Relaxed structures from a DFT study of these cases:
- an O vacancy with added H near the interface of HfSiO4 on Si(001)
- an O vacancy near the interface of HfSiO4 on Si(001)

They can include metastable forms and reference structures, such as a clean host or a free molecule. Learned potentials proposed many of the starting structures, and made any amorphous part.

A periodic cell (H5Hf19O87Si123, charge -1), relaxed in r2SCAN:
234
Lattice="10.8885 0 0 0 10.8885 0 -1.2979 0.0441 32.6726" pbc="T T T"
O 9.251 1.443 0.15
O 1.212 3.953 0.083
O 3.584 6.824 0.063
Si 0.256 5.237 0.485
Si 4.821 5.786 0.459
Si 5.633 10.261 0.483
Si 8.11 2.513 0.649
Si 10.354 0.362 0.71
Si 2.554 7.937 0.747
Si 7.435 8.664 0.657
Si 2.284 2.9 0.777
Si 6.486 1.258 1.793
Si 9.327 4.197 1.757
Si 6.449 6.885 1.821
Si 3.847 4.166 1.934
Si 3.845 9.541 1.88
Si 9.195 9.587 1.912
Si 1.045 1.425 2.07
Si 1.107 6.743 2.087
Si 7.89 5.503 3.121
Si 5.195 2.701 3.184
Si 2.47 0.01 3.26
Si 7.86 0.043 3.311
Si 10.582 2.859 3.318
Si 5.125 8.162 3.313
Si 10.561 8.189 3.255
Si 2.509 5.446 3.416
Si 6.567 4.101 4.536
Si 3.81 1.398 4.613
Si 9.227 1.442 4.639
Si 9.195 6.832 4.604
Si 1.084 9.54 4.606
Si 1.082 4.116 4.719
Si 3.825 6.842 4.736
Si 6.503 9.547 4.656
Si 5.146 0.037 5.998
Si 10.616 0.049 5.951
Si 2.447 2.723 6.016
Si 7.88 2.784 5.99
Si 5.22 5.443 5.977
Si 10.581 5.504 5.999
Si 2.426 8.213 6.02
Si 7.866 8.182 6.001
Si 6.521 1.406 7.34
Si 3.826 4.107 7.338
Si 9.254 9.569 7.319
Si 1.076 1.371 7.376
Si 9.241 4.128 7.374
Si 6.533 6.811 7.387
Si 1.062 6.855 7.361
Si 3.788 9.571 7.385
Si 7.886 0.032 8.674
Si -0.285 2.753 8.719
Si 5.176 2.761 8.7
Si 2.455 5.486 8.673
Si -0.288 8.22 8.698
Si 5.154 8.186 8.725
Si 2.43 0.03 8.751
Si 7.894 5.47 8.755
Si 1.107 4.136 10.045
Si 3.827 1.412 10.06
Si 9.213 1.387 10.069
Si 6.515 4.1 10.106
Si 3.786 6.822 10.096
Si 9.26 6.866 10.075
Si 1.06 9.54 10.1
Si 6.546 9.556 10.062
Si -0.33 0.017 11.414
Si 5.189 0.047 11.394
Si 2.492 2.801 11.381
Si -0.251 5.504 11.39
Si 7.892 8.195 11.434
Si 7.851 2.716 11.458
Si 5.167 5.476 11.459
Si 2.421 8.178 11.451
Si 1.097 1.421 12.627
Si 9.254 4.14 12.697
Si 3.835 9.572 12.725
Si 3.827 4.108 12.848
Si 1.063 6.823 12.848
Si 6.548 6.837 12.814
Si 9.203 9.558 12.838
Si 6.485 1.356 12.874
Si 2.445 0.088 13.943
Si -0.237 2.768 13.924
Si 7.912 5.423 14.102
Si 5.188 8.255 14.092
Si 2.476 5.493 14.185
Si -0.318 8.199 14.182
Si 7.815 10.856 14.245
Si 5.147 2.732 14.254
Si 9.314 1.449 15.289
Si 1.158 9.65 15.334
Si 1.087 4.031 15.405
Si 3.64 1.357 15.51
Si 3.89 6.896 15.481
Si 9.13 6.878 15.544
Si 6.604 4.072 15.566
Si 6.454 9.463 15.706
Si -0.106 0.233 16.593
Si -0.525 5.204 16.567
Si 5.613 5.873 16.677
Si 2.65 8.474 16.669
Si 8.307 2.928 16.755
Si 4.771 10.696 16.831
Si 2.025 2.454 16.851
Si 7.278 7.549 16.878
O 9.33 4.141 17.259
O 0.898 1.316 17.432
O 3.654 9.575 17.619
H 10.014 10.334 17.593
H 0.289 5.696 17.802
O 1.693 7.757 17.786
O 5.324 0.736 18.097
O 8.135 2.022 18.089
H 5.194 5.502 18.052
O 2.403 3.029 18.336
O 7.57 7.583 18.519
Hf 0.532 7.125 19.189
O 3.171 0.707 19.628
Si 4.802 1.049 19.577
O 9.941 8.535 19.733
O -0.3 0.451 19.797
Hf 8.835 1.716 19.896
Hf 1.513 2.106 19.876
O 9.768 5.865 19.887
O 4.029 7.714 19.856
O 1.344 9.214 20.024
Hf 3.313 9.512 19.97
O -0.136 3.262 20.079
O 5.113 2.493 20.2
O 4.28 5.061 20.216
O 7.503 0.391 20.292
O 1.859 6.258 20.264
Hf 8.227 7.306 20.328
O 8.306 3.614 20.441
Si -0.152 9.827 20.395
O 5.2 10.588 20.496
Si 3.452 6.394 20.623
Si 9.694 4.383 20.652
Si 4.217 3.636 20.978
O 2.686 3.165 21.05
O 7.615 9.004 21.279
Si 6.638 10.377 21.436
O 7.041 6.23 21.636
O 1.391 0.97 21.869
O -0.445 9.831 21.982
O 3.144 9.779 22.045
O 9.349 1.607 22.071
O 9.966 4.762 22.216
O 3.6 6.692 22.185
O 9.296 7.371 22.32
O 4.887 3.904 22.475
O 5.722 9.231 22.579
Si 2.661 0.334 22.708
O 6.923 0.559 22.662
O 3.851 1.365 22.903
Si 8.048 1.654 23.098
Si 9.672 6.041 23.176
Hf 7.352 7.989 23.176
Hf -0.167 0.35 23.256
O 7.37 3.104 23.329
Hf 6.57 5.017 23.295
Hf 4.148 8.182 23.346
O 5.725 6.944 23.879
O 8.264 5.896 24.019
O 2.098 7.988 24.014
O 0.059 6.177 24.138
O 1.855 10.916 24.094
Hf 4.571 2.7 24.192
O 8.929 0.982 24.328
O 7.851 9.135 24.635
Si 1.344 6.816 24.864
O -0.228 9.991 24.913
O 5.674 1.321 25.005
O 5.643 4.378 25.146
O 2.443 5.66 25.194
O 3.976 9.229 25.168
O 3.011 3.118 25.322
Hf 1.753 9.43 25.719
Hf 8.883 10.314 25.78
Si 2.532 4.394 26.206
O 0.957 7.673 26.181
Si 5.919 1.103 26.567
Si 4.523 9.283 26.702
O 7.453 0.672 26.895
O -1.051 1.172 26.94
O 1.077 4.287 26.936
O 5.654 8.178 27.061
O 5.058 10.748 27.077
Hf 5.72 4.429 27.213
O 1.201 10.644 27.182
O 5.644 2.501 27.294
O 3.602 4.618 27.43
O 8.999 9.164 27.388
O 3.151 9.107 27.52
O 7.637 4.724 27.732
Si 0.215 0.781 27.815
O 1.139 2.018 28.394
O 5.194 6.152 28.642
Si 5.809 7.658 28.619
Hf 8.413 1.095 28.666
Hf 0.609 4.105 28.787
O 9.578 3.206 28.875
Si 8.494 8.884 28.893
Si 8.658 4.6 28.985
O 7.397 7.677 28.979
O 3.543 0.848 29.07
O -0.912 5.609 29.063
O -0.581 0.298 29.176
O 7.85 10.261 29.442
O 5.266 3.816 29.539
Si 2.314 1.7 29.584
O 1.63 5.723 29.644
O 4.921 8.58 29.583
Hf 3.691 5.052 29.723
Hf 3.363 9.79 29.711
O 7.179 2.075 29.767
O -1.073 8.507 29.82
O 2.418 3.315 29.889
O 1.631 8.79 29.944
O 7.734 4.547 30.325
Si 6.559 3.396 30.433
Hf 0.194 7.024 30.435
O 1.577 0.681 30.614
Hf 0.193 10.111 30.762
O 3.975 5.395 31.601
O 3.859 10.27 31.588
O -0.937 6.102 31.736
O 6.123 3.186 31.961
H 6.555 8.311 31.955
O -1.049 10.81 32.049
O 0.404 8.44 32.073
H 1.691 2.248 32.352

A periodic cell (H5Hf19O87Si123, net moment 1 μB), relaxed in r2SCAN:
234
Lattice="10.8885 0 0 0 10.8885 0 -1.2979 0.0441 32.6726" pbc="T T T"
O 9.244 1.439 0.142
O 1.206 3.948 0.069
O 3.586 6.823 0.062
Si 4.821 5.783 0.446
Si 0.252 5.234 0.466
Si 5.63 10.258 0.47
Si 8.104 2.511 0.635
Si 7.433 8.661 0.639
Si 10.349 0.358 0.695
Si 2.552 7.935 0.734
Si 2.28 2.895 0.757
Si 9.325 4.193 1.74
Si 6.482 1.254 1.779
Si 6.449 6.882 1.806
Si 3.843 4.16 1.915
Si 3.842 9.539 1.867
Si 9.192 9.581 1.894
Si 1.041 1.422 2.052
Si 1.104 6.738 2.07
Si 7.887 5.498 3.103
Si 2.465 0.007 3.244
Si 5.189 2.696 3.167
Si 10.558 8.183 3.238
Si 7.856 0.036 3.293
Si 10.578 2.855 3.3
Si 5.124 8.159 3.296
Si 2.504 5.439 3.398
Si 6.562 4.096 4.516
Si 3.804 1.393 4.595
Si 9.224 1.435 4.617
Si 9.191 6.826 4.585
Si 1.08 9.535 4.586
Si 6.499 9.542 4.638
Si 1.078 4.111 4.7
Si 3.821 6.836 4.714
Si 10.611 0.042 5.935
Si 5.142 0.031 5.981
Si 2.441 2.719 6.001
Si 7.876 2.777 5.972
Si 5.216 5.437 5.96
Si 10.576 5.497 5.983
Si 2.422 8.207 6.002
Si 7.861 8.177 5.985
Si 6.516 1.401 7.322
Si 3.821 4.103 7.32
Si 1.058 6.849 7.343
Si 9.249 9.563 7.301
Si 1.07 1.365 7.358
Si 9.236 4.12 7.356
Si 6.527 6.806 7.369
Si 3.783 9.565 7.367
Si 2.423 0.022 8.738
Si 7.881 0.025 8.661
Si -0.291 2.745 8.707
Si 5.17 2.756 8.687
Si 2.449 5.479 8.661
Si 7.887 5.462 8.741
Si -0.293 8.214 8.685
Si 5.148 8.181 8.712
Si 3.82 1.405 10.045
Si 1.101 4.128 10.031
Si 6.54 9.551 10.048
Si 9.207 1.379 10.057
Si 6.509 4.094 10.093
Si 3.78 6.816 10.081
Si 9.255 6.857 10.059
Si 1.053 9.536 10.087
Si 5.184 0.041 11.385
Si 2.486 2.795 11.375
Si -0.257 5.495 11.382
Si 5.158 5.468 11.45
Si 2.415 8.172 11.443
Si 7.886 8.188 11.424
Si -0.336 10.899 11.409
Si 7.845 2.709 11.45
Si 1.091 1.414 12.624
Si 9.247 4.132 12.689
Si 3.83 9.566 12.716
Si 3.82 4.104 12.84
Si 1.057 6.814 12.837
Si 6.538 6.83 12.801
Si 9.196 9.551 12.829
Si 6.477 1.351 12.865
Si 2.441 0.08 13.947
Si -0.245 2.762 13.932
Si 7.9 5.414 14.102
Si 5.181 8.246 14.096
Si 2.468 5.486 14.187
Si -0.325 8.188 14.175
Si 7.806 10.849 14.24
Si 5.139 2.727 14.253
Si 9.303 1.436 15.288
Si 1.15 9.632 15.328
Si 1.077 4.032 15.413
Si 3.64 1.352 15.512
Si 3.881 6.884 15.486
Si 9.124 6.867 15.539
Si 6.591 4.067 15.571
Si 6.448 9.463 15.706
Si -0.116 0.214 16.591
Si -0.535 5.202 16.587
Si 5.606 5.87 16.692
Si 2.641 8.467 16.684
Si 8.298 2.914 16.767
Si 4.761 10.689 16.845
Si 2.017 2.444 16.864
Si 7.279 7.547 16.893
O 9.317 4.134 17.259
O 0.89 1.3 17.405
O 3.644 9.571 17.607
H 10.01 10.319 17.597
H 0.267 5.699 17.816
O 1.668 7.747 17.779
O 5.317 0.728 18.105
O 8.137 2.006 18.094
H 5.196 5.504 18.069
O 2.39 3.012 18.346
O 7.575 7.578 18.524
Hf 0.533 7.132 19.214
O 3.17 0.699 19.636
Si 4.8 1.047 19.588
O 9.939 8.54 19.742
O -0.291 0.451 19.802
O 4.022 7.718 19.828
Hf 8.84 1.71 19.912
Hf 1.518 2.112 19.92
O 9.774 5.867 19.895
O 1.344 9.202 20.034
Hf 3.315 9.516 20.028
O -0.129 3.265 20.09
O 5.112 2.495 20.198
O 4.29 5.066 20.214
O 7.505 0.388 20.299
O 1.867 6.256 20.268
Hf 8.227 7.305 20.347
O 8.311 3.613 20.437
Si -0.15 9.828 20.407
O 5.202 10.592 20.512
Si 3.463 6.401 20.616
Si 9.696 4.384 20.661
Si 4.231 3.644 20.986
O 2.697 3.178 21.066
O 7.617 9.004 21.289
Si 6.642 10.378 21.451
O 7.045 6.23 21.64
O 1.399 0.975 21.88
O -0.438 9.835 21.992
O 9.352 1.607 22.073
O 3.143 9.785 22.071
O 9.965 4.762 22.224
O 3.618 6.717 22.172
O 9.302 7.371 22.32
O 4.9 3.909 22.48
O 5.723 9.231 22.589
Si 2.665 0.346 22.732
O 6.927 0.563 22.671
O 3.859 1.373 22.904
Si 8.054 1.657 23.106
Si 9.679 6.044 23.183
Hf 7.359 7.989 23.19
Hf -0.163 0.351 23.274
O 7.384 3.109 23.336
Hf 6.58 5.014 23.31
Hf 4.161 8.177 23.371
O 5.733 6.943 23.894
O 8.269 5.907 24.025
O 2.109 7.989 24.023
O 1.856 0.043 24.113
O 0.066 6.181 24.141
Hf 4.572 2.706 24.203
O 8.938 0.985 24.333
O 7.851 9.145 24.637
Si 1.352 6.816 24.87
O -0.225 9.989 24.92
O 5.671 1.321 25.008
O 5.645 4.378 25.146
O 2.451 5.659 25.194
O 3.98 9.242 25.176
O 3.009 3.116 25.326
Hf 1.757 9.429 25.733
Hf 8.886 10.317 25.79
Si 2.531 4.394 26.208
O 0.964 7.671 26.188
Si 5.921 1.107 26.571
Si 4.529 9.29 26.708
O 7.456 0.676 26.895
O -1.049 1.173 26.938
O 1.074 4.291 26.932
O 5.658 8.183 27.064
O 5.061 10.754 27.088
Hf 5.721 4.434 27.221
O 1.196 10.634 27.198
O 5.648 2.506 27.294
O 3.6 4.618 27.433
O 8.995 9.161 27.39
O 3.155 9.109 27.524
O 7.636 4.73 27.733
Si 0.213 0.783 27.818
O 1.141 2.021 28.389
O 5.19 6.156 28.64
Si 5.808 7.662 28.622
Hf 8.411 1.101 28.668
Hf 0.608 4.105 28.783
O 9.577 3.211 28.874
Si 8.489 8.887 28.895
Si 8.658 4.605 28.986
O 7.394 7.679 28.987
O 3.545 0.851 29.066
O -0.912 5.614 29.06
O -0.585 0.307 29.179
O 7.847 10.266 29.441
O 5.266 3.822 29.531
Si 2.316 1.702 29.579
O 1.63 5.725 29.639
O 4.917 8.583 29.585
Hf 3.687 5.055 29.713
Hf 3.357 9.791 29.7
O 7.177 2.078 29.77
O -1.075 8.512 29.818
O 2.417 3.317 29.887
O 1.626 8.786 29.938
O 7.734 4.551 30.326
Si 6.556 3.402 30.427
Hf 0.191 7.026 30.419
O 1.579 0.678 30.607
Hf 0.194 10.11 30.752
O 3.977 5.393 31.595
O 3.854 10.272 31.582
O -0.94 6.105 31.726
H 6.553 8.306 31.938
O 6.115 3.191 31.956
O -1.05 10.806 32.042
O 0.403 8.439 32.066
H 1.688 2.24 32.335

A periodic cell (H5Hf19O87Si123, charge +1), relaxed in r2SCAN:
234
Lattice="10.8885 0 0 0 10.8885 0 -1.2979 0.0441 32.6726" pbc="T T T"
O 9.243 1.445 0.134
O 1.204 3.951 0.056
O 3.591 6.827 0.057
Si 0.251 5.238 0.449
Si 4.824 5.786 0.432
Si 5.63 10.262 0.453
Si 8.101 2.516 0.623
Si 7.434 8.667 0.62
Si 10.348 0.364 0.681
Si 2.28 2.899 0.738
Si 2.554 7.938 0.722
Si 9.324 4.2 1.721
Si 6.48 1.258 1.763
Si 6.45 6.89 1.787
Si 3.841 4.166 1.898
Si 3.842 9.545 1.85
Si 9.19 9.587 1.877
Si 1.04 1.43 2.036
Si 1.103 6.741 2.055
Si 5.189 2.704 3.147
Si 7.888 5.507 3.082
Si 2.465 0.015 3.222
Si 10.558 8.191 3.215
Si 7.855 0.044 3.275
Si 10.577 2.865 3.28
Si 5.125 8.168 3.276
Si 2.503 5.445 3.38
Si 6.561 4.107 4.491
Si 3.802 1.404 4.572
Si 9.222 1.446 4.594
Si 9.19 6.838 4.561
Si 1.077 9.545 4.561
Si 6.497 9.552 4.617
Si 1.075 4.121 4.68
Si 3.82 6.846 4.69
Si 10.61 0.053 5.908
Si 7.874 2.79 5.947
Si 5.215 5.448 5.935
Si 5.14 0.043 5.957
Si 2.439 2.729 5.977
Si 10.574 5.512 5.959
Si 2.42 8.219 5.975
Si 7.86 8.188 5.96
Si 1.066 1.377 7.331
Si 6.513 1.415 7.295
Si 3.819 4.116 7.293
Si 9.231 4.138 7.328
Si 6.523 6.819 7.342
Si 1.056 6.864 7.317
Si 3.778 9.579 7.339
Si 9.248 9.576 7.272
Si 7.879 0.039 8.632
Si 2.448 5.493 8.635
Si 2.42 0.037 8.713
Si -0.293 2.764 8.676
Si 5.166 2.77 8.664
Si 7.88 5.477 8.718
Si -0.295 8.232 8.66
Si 5.142 8.195 8.684
Si 3.814 1.422 10.021
Si 9.203 1.4 10.02
Si 1.101 4.142 10.002
Si 9.251 6.874 10.03
Si 6.532 9.57 10.015
Si 6.5 4.11 10.072
Si 3.778 6.832 10.055
Si 1.048 9.556 10.065
Si -0.335 0.05 11.383
Si 5.179 0.06 11.364
Si 7.838 2.72 11.425
Si 2.485 2.814 11.363
Si -0.26 5.51 11.354
Si 5.145 5.481 11.438
Si 2.41 8.185 11.423
Si 7.881 8.211 11.396
Si 1.088 1.444 12.622
Si 9.254 4.133 12.657
Si 3.828 9.58 12.691
Si 6.464 1.375 12.847
Si 3.804 4.127 12.842
Si 1.051 6.82 12.812
Si 6.535 6.85 12.776
Si 9.177 9.603 12.782
Si 2.438 0.092 13.947
Si -0.25 2.795 13.962
Si 7.889 5.385 14.085
Si -0.332 8.239 14.108
Si 5.17 8.255 14.098
Si 2.443 5.498 14.209
Si 7.793 10.883 14.233
Si 5.135 2.751 14.26
Si 9.29 1.46 15.294
Si 1.136 9.633 15.311
Si 9.007 6.987 15.391
Si 3.643 1.364 15.513
Si 1.048 4.068 15.472
Si 3.866 6.893 15.488
Si 6.587 4.084 15.599
Si 6.426 9.504 15.701
H 10.029 6.506 16.515
Si -0.142 0.202 16.582
Si 5.588 5.889 16.715
Si 2.61 8.464 16.7
Si 8.327 2.953 16.806
Si 2.01 2.43 16.881
Si 7.245 7.589 16.917
Si 4.733 10.697 16.864
Si -0.23 5.11 17.14
O 9.305 4.207 17.294
O 0.874 1.283 17.361
O 3.619 9.575 17.572
H 9.982 10.305 17.582
O 1.609 7.731 17.744
O 5.304 0.715 18.121
O 8.183 2.009 18.101
H 5.196 5.523 18.095
O 2.364 2.973 18.369
O 7.632 7.565 18.512
Hf 0.5 6.952 19.142
Si 4.795 1.023 19.616
O 3.17 0.668 19.66
O 4.003 7.689 19.716
O 9.999 8.451 19.736
O -0.294 0.396 19.798
Hf 8.851 1.644 19.937
Hf 1.529 2.085 19.991
O 9.734 5.789 19.953
O 1.395 9.233 20.039
O -0.135 3.222 20.13
Hf 3.33 9.484 20.109
O 5.115 2.474 20.212
O 4.333 5.048 20.217
O 1.891 6.152 20.178
O 7.507 0.332 20.29
Hf 8.252 7.271 20.377
Si -0.118 9.765 20.398
O 8.295 3.534 20.484
Si 3.471 6.385 20.545
O 5.208 10.573 20.532
Si 9.669 4.314 20.727
Si 4.252 3.636 21.003
O 2.713 3.179 21.085
O 7.635 8.972 21.305
Si 6.649 10.34 21.465
O 7.062 6.194 21.644
O 1.404 0.958 21.904
O -0.419 9.789 21.983
O 9.356 1.556 22.077
O 3.594 6.785 22.087
O 3.155 9.775 22.127
O 9.945 4.705 22.282
O 9.308 7.332 22.331
O 4.91 3.897 22.497
O 5.728 9.194 22.587
O 6.93 0.538 22.669
Si 2.667 0.339 22.773
O 3.857 1.37 22.916
Si 8.06 1.623 23.116
Si 9.679 6.015 23.214
Hf 7.359 7.953 23.207
Hf -0.167 0.294 23.284
Hf 6.594 4.975 23.329
O 7.402 3.079 23.352
Hf 4.159 8.147 23.387
O 5.719 6.902 23.884
O 2.115 7.959 24.04
O 1.847 0.033 24.143
O 8.264 5.902 24.052
Hf 4.573 2.691 24.227
O 0.068 6.159 24.162
O 8.944 0.946 24.336
O 7.839 9.121 24.643
Si 1.358 6.788 24.889
O -0.229 9.938 24.926
O 5.671 1.295 25.011
O 5.652 4.356 25.152
O 2.463 5.63 25.189
O 3.982 9.234 25.179
O 3.008 3.087 25.346
Hf 1.76 9.401 25.753
Hf 8.884 10.285 25.801
Si 2.531 4.373 26.216
O 0.978 7.638 26.21
Si 5.924 1.087 26.574
Si 4.535 9.277 26.71
O 7.458 0.654 26.894
O -1.051 1.151 26.931
O 1.07 4.284 26.93
O 5.661 8.169 27.067
O 5.063 10.738 27.1
Hf 5.723 4.419 27.233
O 1.188 10.605 27.214
O 5.655 2.49 27.292
O 3.599 4.603 27.439
O 8.989 9.131 27.395
O 3.157 9.094 27.524
O 7.636 4.725 27.734
Si 0.21 0.771 27.816
O 1.141 2.01 28.378
O 5.185 6.146 28.641
Si 5.804 7.65 28.627
Hf 8.408 1.093 28.666
Hf 0.605 4.095 28.781
O 9.575 3.204 28.87
Si 8.481 8.875 28.902
Si 8.659 4.599 28.985
O 7.388 7.667 29.002
O 3.544 0.841 29.055
O -0.91 5.608 29.058
O -0.591 0.307 29.18
O 7.844 10.258 29.44
O 5.268 3.813 29.52
Si 2.316 1.693 29.568
O 1.631 5.716 29.635
O 4.911 8.572 29.586
Hf 3.682 5.045 29.705
Hf 3.353 9.783 29.689
O 7.177 2.069 29.774
O -1.078 8.508 29.82
O 2.414 3.306 29.883
O 1.621 8.776 29.931
O 7.735 4.544 30.326
Si 6.556 3.397 30.421
Hf 0.193 7.023 30.403
O 1.58 0.669 30.599
Hf 0.192 10.105 30.743
O 3.98 5.388 31.589
O 3.852 10.273 31.572
O -0.946 6.112 31.717
O 6.107 3.194 31.95
H 6.558 8.312 31.921
O -1.049 10.807 32.036
O 0.401 8.439 32.061
H 1.689 2.239 32.321

A periodic cell (H5Hf19O87Si123, charge +1), relaxed in r2SCAN:
234
Lattice="10.8885 0 0 0 10.8885 0 -1.2979 0.0441 32.6726" pbc="T T T"
O 9.242 1.444 0.131
O 1.207 3.951 0.052
O 3.592 6.828 0.057
Si 0.253 5.236 0.447
Si 4.826 5.786 0.431
Si 5.631 10.262 0.449
Si 8.101 2.516 0.622
Si 7.435 8.665 0.614
Si 10.347 0.364 0.681
Si 2.282 2.897 0.734
Si 2.554 7.937 0.719
Si 9.327 4.198 1.719
Si 6.482 1.255 1.761
Si 6.453 6.889 1.783
Si 3.844 9.543 1.847
Si 3.845 4.162 1.893
Si 9.191 9.584 1.873
Si 1.042 1.429 2.033
Si 1.105 6.739 2.052
Si 5.191 2.701 3.143
Si 7.891 5.505 3.078
Si 2.467 0.013 3.219
Si 10.56 8.187 3.212
Si 7.858 0.04 3.271
Si 10.58 2.863 3.277
Si 5.128 8.165 3.272
Si 2.508 5.441 3.375
Si 6.565 4.103 4.486
Si 3.806 1.4 4.568
Si 9.226 1.441 4.59
Si 9.193 6.833 4.557
Si 1.082 9.541 4.556
Si 6.501 9.548 4.613
Si 1.081 4.117 4.675
Si 3.825 6.841 4.685
Si 10.615 0.048 5.904
Si 7.879 2.785 5.942
Si 5.22 5.444 5.93
Si 5.145 0.039 5.952
Si 2.443 2.725 5.973
Si 10.579 5.507 5.953
Si 2.426 8.214 5.97
Si 7.865 8.184 5.957
Si 1.073 1.369 7.326
Si 6.519 1.409 7.289
Si 3.824 4.111 7.286
Si 9.242 4.127 7.322
Si 6.53 6.813 7.337
Si 1.058 6.861 7.31
Si 3.786 9.572 7.333
Si 9.252 9.571 7.269
Si 7.885 0.034 8.628
Si 2.448 5.488 8.623
Si 2.427 0.027 8.706
Si -0.287 2.75 8.676
Si 5.172 2.764 8.655
Si 7.896 5.471 8.706
Si -0.289 8.229 8.659
Si 5.151 8.19 8.679
Si 3.822 1.411 10.012
Si 9.211 1.384 10.025
Si 1.107 4.135 9.994
Si 3.775 6.827 10.039
Si 9.258 6.869 10.026
Si 6.542 9.563 10.012
Si 6.517 4.102 10.053
Si 1.055 9.554 10.066
Si -0.253 5.501 11.347
Si -0.333 0.03 11.4
Si 5.187 0.052 11.36
Si 7.845 2.711 11.419
Si 2.493 2.804 11.351
Si 5.163 5.482 11.398
Si 2.417 8.181 11.419
Si 7.891 8.205 11.396
Si 1.097 1.443 12.623
Si 9.235 4.151 12.649
Si 3.833 9.578 12.689
Si 6.484 1.355 12.843
Si 3.858 4.101 12.796
Si 1.057 6.813 12.804
Si 6.525 6.845 12.753
Si 9.204 9.557 12.812
Si 2.438 0.083 13.948
Si -0.282 2.793 13.947
Si 7.871 5.416 14.065
Si 2.519 5.498 14.133
Si 5.183 8.256 14.094
Si -0.33 8.173 14.163
Si 7.811 10.86 14.232
Si 5.16 2.736 14.254
Si 9.296 1.442 15.305
Si 1.204 3.977 15.341
Si 1.147 9.608 15.306
Si 3.666 1.347 15.503
Si 9.084 6.845 15.482
Si 3.887 6.884 15.483
Si 6.608 4.084 15.581
Si 6.453 9.484 15.709
H 0.702 5.078 16.39
Si -0.123 0.181 16.579
Si 5.606 5.879 16.709
Si 2.629 8.459 16.699
Si 8.349 2.96 16.799
Si 2.036 2.401 16.896
Si 7.284 7.561 16.903
Si 4.76 10.687 16.864
Si -0.678 5.564 17.083
O 9.405 4.155 17.275
O 0.897 1.262 17.352
O 3.639 9.572 17.567
H 10.003 10.297 17.59
O 1.639 7.749 17.764
O 5.302 0.723 18.122
O 8.175 2.036 18.105
H 5.196 5.51 18.084
O 2.353 2.987 18.369
O 7.622 7.538 18.519
Hf 0.472 7.042 19.158
Si 4.781 1.035 19.612
O 3.154 0.682 19.651
O 3.979 7.705 19.733
O -0.308 0.432 19.806
O 9.954 8.502 19.752
Hf 8.833 1.678 19.946
Hf 1.513 2.109 20.003
O 9.739 5.823 19.989
O 1.358 9.24 20.037
Hf 3.306 9.499 20.104
O 5.099 2.487 20.207
O -0.141 3.245 20.164
O 4.313 5.065 20.217
O 1.861 6.16 20.157
O 7.488 0.361 20.3
Hf 8.228 7.287 20.389
Si -0.144 9.804 20.41
O 8.289 3.571 20.487
Si 3.433 6.393 20.544
O 5.188 10.585 20.533
Si 9.666 4.343 20.749
Si 4.241 3.652 21.002
O 2.702 3.195 21.092
O 7.609 8.99 21.31
Si 6.628 10.359 21.469
O 7.042 6.21 21.655
O 1.391 0.977 21.907
O -0.436 9.819 21.996
O 9.336 1.578 22.087
O 3.552 6.787 22.09
O 3.127 9.787 22.12
O 9.922 4.724 22.31
O 9.283 7.356 22.351
O 4.899 3.909 22.496
O 5.7 9.209 22.592
O 6.912 0.55 22.678
Si 2.653 0.352 22.773
O 3.848 1.377 22.915
Si 8.041 1.636 23.125
Si 9.654 6.038 23.234
Hf 7.33 7.973 23.216
Hf -0.181 0.321 23.298
Hf 6.576 4.991 23.336
O 7.379 3.091 23.359
Hf 4.131 8.152 23.381
O 5.691 6.913 23.885
O 2.09 7.973 24.045
O 1.835 0.049 24.145
O 8.237 5.923 24.069
Hf 4.564 2.7 24.225
O 0.04 6.179 24.186
O 8.926 0.962 24.345
O 7.814 9.138 24.653
Si 1.339 6.802 24.9
O -0.243 9.957 24.931
O 5.66 1.305 25.014
O 5.635 4.368 25.155
O 2.445 5.644 25.193
O 3.966 9.239 25.177
O 2.997 3.1 25.34
Hf 1.75 9.414 25.758
Hf 8.869 10.297 25.806
Si 2.519 4.383 26.215
O 0.968 7.654 26.224
Si 5.912 1.095 26.577
Si 4.525 9.281 26.707
O 7.447 0.666 26.9
O -1.062 1.159 26.936
O 1.059 4.288 26.931
O 5.649 8.172 27.063
O 5.056 10.741 27.096
Hf 5.712 4.426 27.235
O 1.178 10.614 27.22
O 5.639 2.497 27.295
O 3.587 4.61 27.439
O 8.98 9.141 27.398
O 3.148 9.102 27.523
O 7.627 4.728 27.734
Si 0.199 0.779 27.821
O 1.131 2.017 28.382
O 5.177 6.151 28.64
Si 5.795 7.656 28.624
Hf 8.398 1.099 28.672
Hf 0.596 4.099 28.782
O 9.566 3.209 28.873
Si 8.471 8.881 28.904
Si 8.65 4.605 28.985
O 7.379 7.672 29
O 3.539 0.849 29.052
O -0.92 5.614 29.056
O -0.6 0.313 29.185
O 7.833 10.263 29.445
O 5.259 3.819 29.522
Si 2.31 1.698 29.568
O 1.622 5.721 29.635
O 4.902 8.578 29.583
Hf 3.673 5.051 29.704
Hf 3.345 9.79 29.686
O 7.167 2.076 29.776
O -1.087 8.513 29.821
O 2.407 3.311 29.883
O 1.615 8.778 29.928
O 7.726 4.552 30.326
Si 6.547 3.404 30.423
Hf 0.184 7.026 30.401
O 1.578 0.669 30.595
Hf 0.189 10.107 30.742
O 3.979 5.39 31.586
O 3.85 10.277 31.569
O -0.95 6.111 31.716
H 6.559 8.31 31.916
O 6.103 3.199 31.953
O -1.05 10.807 32.036
O 0.399 8.438 32.059
H 1.689 2.237 32.316
